Crystal	Case	Method	Remark	Result
oxygen-vacancy–hydrogen complex near the interface of an amorphous SiO$_2$ film on amorphous InGaZnO$_4$	within non-crystalline InGaZnO$_4$, 2.2 Å from interface no. 1	r2SCAN	one site in one model; a metastable level in HSE06; the glass itself may hold the carrier; the passivant doesn't stay bonded at the defect; includes a wider rearrangement of the stack; its depth differs with its charge; the same calculation in HSE06 missed its lab check	ε(+2/+1) − E$_{VBM}$, a-InGaZnO$_4$ 0.62 eV
N on O's site with added H near the interface of amorphous Al2O3 on amorphous InGaZnO4	2.5 Å into the amorphous InGaZnO4 from interface 1	HISS	one site in one model; a metastable level in HSE06; the glass itself may hold the carrier; the passivant doesn't stay bonded at the defect; includes a wider rearrangement of the stack; its depth differs with its charge; the same calculation in HSE06 missed its lab check	ε(+4/+3) − E$_{VBM}$, a-InGaZnO$_4$ 2.83 eV